Computed values

sodium indium selenide (NaInSe₂) in R-3m, #166, (11-20) surface plane, 4.0 Å film by DFT (PBEsol) => surface energy σ 0.2 J m⁻²
Zn₂SeTe(11-20) surface in R3m, #160, 4.2 Å film by DFT (LDA) => surface energy σ 0.4 J m⁻²
Ru3Ga in P63/mmc, (0001) surface, 10.8 Å film by DFT (LDA) (remark: doubtful: it includes the strain energy of another functional's geometry) => surface energy σ 2.1 J m⁻²
rutile GeO₂(001) surface, 4.4 Å film by PBE+D3(BJ) (remark: doubtful: it includes the strain energy of another functional's geometry) => surface energy σ 2.5 J m⁻²
zirconium nitride (ZrN) in P6₃/mmc, #194, (10-10) surface plane, 8.2 Å film by WC (remark: doubtful: it includes the strain energy of another functional's geometry) => surface energy σ 2.3 J m⁻²
anatase TiO₂(100) surface in I4₁/amd, #141, 3.8 Å film by MACE-MPA-0+D3(BJ) (machine-learned potential) => surface energy σ 0.7 J m⁻² [expt.: TiO2 (anatase, I41/amd): mean surface energy = 0.74 J/m² (anhydrous surface)]
magnesium silicide (MgSi) in P-1, #2, (010) surface plane, 11.5 Å film by BLYP (remark: doubtful: it includes the strain energy of another functional's geometry) => surface energy σ 0.4 J m⁻²
Cd₄S₃Te(11-20) surface in R-3m, #166, 5.8 Å film by DFT (PBEsol) => surface energy σ 0.7 J m⁻²